r²SCAN predicts that Sc3Ru3GeAs2 (space group P-62m) has an average QTAIM charge of Sc of 1.61 e, an average QTAIM charge of Ru of -0.70 e, an average QTAIM charge of Ge of -0.16 e and an average QTAIM charge of As of -1.29 e.
r2SCAN+rVV10 gives Bi$_4$AuPt (space group No. 14) an average QTAIM charge of Pt of -0.86 e, an average QTAIM charge of Au of -0.69 e and an average QTAIM charge of Bi of 0.39 e.
r²SCAN gives Ta3In (space group P4/mmm) an average QTAIM charge of Ta of 0.20 e and an average QTAIM charge of In of -0.60 e.
r²SCAN gives ordered ScHf$_{0.5}$Zr$_{0.5}$ (space group No. 25) an average QTAIM charge of Sc of 0.96 e, an average QTAIM charge of Hf of -1.26 e and an average QTAIM charge of Zr of -0.65 e.
r²SCAN gives GaAu$_3$Cu$_3$ (space group No. 176) an average QTAIM charge of Cu of 0.20 e, an average QTAIM charge of Au of -0.37 e and an average QTAIM charge of Ga of 0.51 e.
r²SCAN predicts that GaRhMnTi (space group No. 119) has an average QTAIM charge of Ti of 1.32 e, an average QTAIM charge of Mn of 0.25 e, an average QTAIM charge of Rh of -1.41 e and an average QTAIM charge of Ga of -0.16 e.
r2SCAN+rVV10 gives Rb2PoCl6 (space group Fm-3m) an average QTAIM charge of Rb of 0.89 e, an average QTAIM charge of Po of 1.99 e and an average QTAIM charge of Cl of -0.63 e.
r²SCAN gives Au$_3$YF$_{12}$ (space group No. 167) an average QTAIM charge of Y of 2.48 e, an average QTAIM charge of Au of 1.59 e and an average QTAIM charge of F of -0.60 e.
r²SCAN predicts that Sn$_4$AuCo$_2$ (space group No. 166) has an average QTAIM charge of Co of -0.43 e, an average QTAIM charge of Au of -0.78 e and an average QTAIM charge of Sn of 0.41 e.
r²SCAN gives ordered FeSb$_{1.5}$As$_{0.5}$ (space group No. 6) an average QTAIM charge of Fe of 0.18 e, an average QTAIM charge of Sb of 0.01 e and an average QTAIM charge of As of -0.40 e.
r²SCAN predicts that Sc$_5$La$_3$ (space group No. 65) has an average QTAIM charge of La of 0.04 e and an average QTAIM charge of Sc of -0.03 e.
r²SCAN gives Zr$_4$Hf$_4$Sc (space group No. 139) an average QTAIM charge of Sc of 1.18 e, an average QTAIM charge of Hf of -0.27 e and an average QTAIM charge of Zr of 0.03 e.
r²SCAN gives BeAgSrF$_5$ (space group No. 63) an average QTAIM charge of Ag of 0.76 e, an average QTAIM charge of Sr of 1.75 e, an average QTAIM charge of Be of 1.78 e and an average QTAIM charge of F of -0.86 e.
r²SCAN predicts that TaTiBa$_2$S$_6$ (space group No. 166) has an average QTAIM charge of Ba of 1.56 e, an average QTAIM charge of Ti of 1.77 e, an average QTAIM charge of Ta of 2.09 e and an average QTAIM charge of S of -1.16 e.
r2SCAN+rVV10 gives Ta$_2$Cu$_3$Cs$_3$S$_8$ (space group No. 5) an average QTAIM charge of Cs of 0.83 e, an average QTAIM charge of Cu of 0.47 e, an average QTAIM charge of Ta of 1.96 e and an average QTAIM charge of S of -0.98 e.
r²SCAN gives Be$_7$Rh$_2$ (space group No. 63) an average QTAIM charge of Rh of -3.12 e and an average QTAIM charge of Be of 1.46 e.
r²SCAN predicts that MnZr$_6$As$_2$ (space group No. 189) has an average QTAIM charge of Zr of 0.95 e, an average QTAIM charge of Mn of -1.89 e and an average QTAIM charge of As of -1.89 e.
r²SCAN predicts that TiTe (space group No. 187) has an average QTAIM charge of Ti of 1.21 e and an average QTAIM charge of Te of -1.21 e.
r2SCAN+rVV10 predicts that LiSO$_3$F (space group No. 12) has an average QTAIM charge of Li of 0.92 e, an average QTAIM charge of S of 4.11 e, an average QTAIM charge of O of -1.43 e and an average QTAIM charge of F of -0.74 e.
r²SCAN gives Mn$_{12}$Nd (space group No. 119) an average QTAIM charge of Nd of 1.43 e and an average QTAIM charge of Mn of -0.12 e.
r²SCAN predicts that W$_2$Sc$_2$C$_3$ (space group No. 12) has an average QTAIM charge of Sc of 1.67 e, an average QTAIM charge of W of 1.03 e and an average QTAIM charge of C of -1.80 e.
r2SCAN+rVV10 predicts that C$_{10}$H$_{12}$O$_4$S (space group No. 4) has an average QTAIM charge of C of 0.15 e, an average QTAIM charge of H of 0.08 e, an average QTAIM charge of O of -1.28 e and an average QTAIM charge of S of 2.63 e.
r²SCAN gives Sn$_4$Cu$_3$ (space group No. 12) an average QTAIM charge of Cu of -0.21 e and an average QTAIM charge of Sn of 0.16 e.
r²SCAN predicts that InV$_4$GeC$_2$ (space group No. 187) has an average QTAIM charge of V of 1.23 e, an average QTAIM charge of In of -0.51 e, an average QTAIM charge of Ge of -0.79 e and an average QTAIM charge of C of -1.82 e.
r²SCAN gives tetragonal DyCu₂Ge₂ (space group I4/mmm) an average QTAIM charge of Dy of 1.62 e, an average QTAIM charge of Cu of -0.15 e and an average QTAIM charge of Ge of -0.66 e.
r²SCAN gives Sc2NTe (space group R-3m) an average QTAIM charge of Sc of 1.63 e, an average QTAIM charge of N of -2.04 e and an average QTAIM charge of Te of -1.22 e.
r²SCAN predicts that ZnCo$_4$Hf$_5$ (space group No. 123) has an average QTAIM charge of Hf of 1.32 e, an average QTAIM charge of Co of -1.37 e and an average QTAIM charge of Zn of -1.09 e.
r2SCAN+rVV10 gives 2H-VSe$_2$ an average QTAIM charge of V of 1.36 e and an average QTAIM charge of Se of -0.68 e.
r²SCAN gives WMgB$_4$ (space group No. 71) an average QTAIM charge of Mg of 1.69 e, an average QTAIM charge of W of 1.10 e and an average QTAIM charge of B of -0.70 e.
r2SCAN+U gives KVCO$_7$P (space group No. 4) an average QTAIM charge of K of 0.91 e, an average QTAIM charge of V of 2.29 e, an average QTAIM charge of C of 2.33 e, an average QTAIM charge of P of 3.90 e and an average QTAIM charge of O of -1.35 e.
r²SCAN gives VZr$_4$Se$_8$ (space group No. 12) an average QTAIM charge of Zr of 1.90 e, an average QTAIM charge of V of 1.24 e and an average QTAIM charge of Se of -1.11 e.
r2SCAN+U predicts that MoLaCa$_2$O$_6$ (space group No. 2) has an average QTAIM charge of Ca of 1.57 e, an average QTAIM charge of La of 2.16 e, an average QTAIM charge of Mo of 2.65 e and an average QTAIM charge of O of -1.33 e.